First-principles data

Within transition-state theory on rev-vdW-DF2//r²SCAN+rVV10, the etch step (*O)3Si(OH) + HCl(g) → (*O)2SiCl(OH) + *OH (HCl breaking the Si-O back bond) on amorphous SiO₂ with a free OH density of 1.4 nm⁻² (initial d(Si-O) = 1.62, 1.64, 1.64, 1.66 Å at the reacting Si, 1.66 Å bond broken, cell area 1.45 nm²) (remark: r2SCAN+rVV10 missed its lab check on barriers; one patch of a glass that a learned potential made; one site of one small amorphous model; other bonds change too; the surface is metastable, as it has a lower form) is found to have a log10 of the forward rate per vacant site (s⁻¹) from the gas at a reactant partial pressure of 1 Torr and 25 °C of -11.1, a log10 of the forward rate per vacant site (s⁻¹) from the gas at a reactant partial pressure of 1 Torr and 250 °C of -5.5, a log10 of the forward rate per vacant site (s⁻¹) from the gas at a reactant partial pressure of 1 Torr and 600 °C of -2.5, a log10 of the elementary-step rate constant in s⁻¹ from the adsorbed state at T = 25 °C of -8.3, a log10 of the elementary-step rate constant in s⁻¹ from the adsorbed state at T = 250 °C of 0.4 and a log10 of the elementary-step rate constant in s⁻¹ from the adsorbed state at T = 600 °C of 5.0.
Within transition-state theory on rev-vdW-DF2//r²SCAN+rVV10, the reaction SiH4(g) → SiH3* + H* (dissociative adsorption) at the two atoms of one dimer (bare Si and bare Si) on biaxially strained (−1.5%) clean Si(001)-(2×1) (A = 2.29 nm² per surface cell) (remark: r2SCAN+rVV10 missed its lab check on barriers) is found to have a log10 of the rate in s⁻¹ per unoccupied site for gas-phase reactant at 1 Torr crossing the barrier at 400 °C of 2.6, a log10 of the rate in s⁻¹ per unoccupied site for gas-phase reactant at 1 Torr crossing the barrier at 600 °C of 2.7, a log10 of the rate in s⁻¹ per unoccupied site for gas-phase reactant at 1 Torr crossing the barrier at 800 °C of 2.8, a log10 of the rate in s⁻¹ per unoccupied site for gas-phase reactant at 1 Torr crossing the barrier at 1000 °C of 2.9, a log10 k_ads→TS (k in s⁻¹) at 400 °C of 9.5 and a log10 k_ads→TS (k in s⁻¹) at 600 °C of 10.1.
Within transition-state theory on ωB97M-V//r²SCAN+rVV10, the reaction SiCl2(g) + Cl* → SiCl3* (insertion in a surface bond) at a surface Ge atom on Cl-terminated Ge(110) (A = 1.36 nm² per surface cell) (remark: not checked against measurements; includes the strain of a crowded layer) is found to have a log10 of the rate in s⁻¹ per unoccupied site for gas-phase reactant at 1 Torr crossing the barrier at 300 °C of -2.2, a log10 of the rate in s⁻¹ per unoccupied site for gas-phase reactant at 1 Torr crossing the barrier at 400 °C of -1.7, a log10 of the rate in s⁻¹ per unoccupied site for gas-phase reactant at 1 Torr crossing the barrier at 500 °C of -1.3, a log10 k_ads→TS (k in s⁻¹) at 300 °C of 5.2, a log10 k_ads→TS (k in s⁻¹) at 400 °C of 6.1 and a log10 k_ads→TS (k in s⁻¹) at 500 °C of 6.8.
Within transition-state theory on ωB97M-V//r²SCAN+rVV10 with a CCSD(T) cluster correction, the reaction SiHCl(g) + H* → SiH2Cl* (insertion in a surface bond) at a surface Ge atom next to Si on H-covered Si(001)-2×1 (2.36 nm² cell) (remark: not checked against measurements; a lower path may exist) is found to have a log10 of the rate in s⁻¹ per unoccupied site for gas-phase reactant at 1 Torr crossing the barrier at 400 °C of 3.7, a log10 of the rate in s⁻¹ per unoccupied site for gas-phase reactant at 1 Torr crossing the barrier at 600 °C of 3.3, a log10 of the rate in s⁻¹ per unoccupied site for gas-phase reactant at 1 Torr crossing the barrier at 800 °C of 3.1, a log10 of the rate in s⁻¹ per unoccupied site for gas-phase reactant at 1 Torr crossing the barrier at 1000 °C of 3.0, a log10 k_ads→TS (k in s⁻¹) at 400 °C of 9.9 and a log10 k_ads→TS (k in s⁻¹) at 600 °C of 10.6.